{"formula": "α-quartz SiO2", "sg": "P3221", "case": "Hf on Si's site next to S on O's site, charge +1, spin 1/2, about C1 symmetry, nucleus: S with 1 Si at 2.13 Å and 1 Hf at 2.74 Å, part of the defect and with the most spin", "xc": "DD-PBE0 on HSE06 geometries", "³³S quadrupolar coupling constant CQ [MHz]": -40.4, "site spin magnetisation (Voronoi-cell integration) [electrons]": 0.893}
{"formula": "4H-SiC", "case": "S on the C site neighboring Ga on the Si site, 4H polytype, charge 0, spin 1/2, on the hexagonal site of C and the hexagonal site of Si, about C1 symmetry, nucleus: S with 3 Si at 2.16 to 2.19 Å and 1 Ga at 2.28 Å, part of the defect, 2.19 Å from the atom with the most spin", "xc": "r²SCAN on HSE06 geometries", "remark": "may not be the lowest state of this charge; the cell is far too small for this state; sensitive to the k-mesh", "³³S quadrupolar coupling constant CQ [MHz]": 6.33, "site spin magnetisation (Voronoi-cell integration) [electrons]": 0.024}
{"formula": "wurtzite AlN", "sg": "P63mc", "case": "Ge on Al's site next to S on N's site, charge -1, spin 1/2, about Cs symmetry, nucleus: S with 3 Al at 2.18 to 2.20 Å and 1 Ge at 2.52 Å, part of the defect, 2.52 Å from the atom with the most spin", "xc": "DD-PBE0 on HSE06 geometries", "remark": "the sign means little, as η is near 1", "³³S quadrupolar coupling constant CQ [MHz]": 1.11}
{"formula": "monoclinic HfO2", "case": "S on the O site neighboring Ca on the Hf site, charge +1, spin 1/2, on the O site with 3 Hf at a mean 2.08 Å, about C1 symmetry, nucleus: S with 1 O at 1.64 Å, 2 Hf at 2.50 to 2.60 Å and 1 Ca at 2.68 Å, part of the defect and with the most spin", "xc": "PBEsol on HSE06 geometries", "remark": "this charge is never the stable one; the sign means little, as η is near 1", "³³S quadrupolar coupling constant CQ [MHz]": -45.3}